First-principles data

compound & symmetry & theory & result \\
\hline
V$_{2}$TiH$_{6}$ & Immm, #71 & r²SCAN & net spin moment 0.00 Bohr magnetons per atom \\
Al$_{4}$Sb$_{3}$As & I$\bar{4}$2m, #121 & r²SCAN+rVV10 & formation energy -0.31 eV/atom \\
T′-phase Nd₂CuO₄ & - & PBE & formation energy -2.54 eV/atom \\
Zn$_{3}$YP$_{3}$ & R3m, #160 & r²SCAN+rVV10 & V/N 19.1 A^3/atom \\